Simulation summary

When a (100) film of PdK2S2 (≈9 Å thick, K → Na substitution at the outermost K sites) is calculated with GGA-PBEsol, the density of states within about 0.2 eV of the Fermi level is 0.178 states/eV per atom.